Calculated properties

Within HSE06 ΔSCF on r²SCAN+rVV10 geometries, an O atom (bonded to C and Si; accepting an H bond from O; one of 3 alike) of intact adsorbed (3-aminopropyl)triethoxysilane on dehydrated amorphous SiO2 with strained, exposed Si sites and 1.4 free OH/nm² (coverage = 0.69/nm2) (remark: its lab check passed, but had no case like this; one small patch, and a learned potential made the glass; the surface is metastable, as it has a lower form) is found to have a core-level O 1s binding energy (from the vacuum level of the adsorbate-free surface, calibrated to one measured line) of 538.17 eV and a core-level O 1s binding-energy shift (relative to the substrate's own line) of 0.01 eV.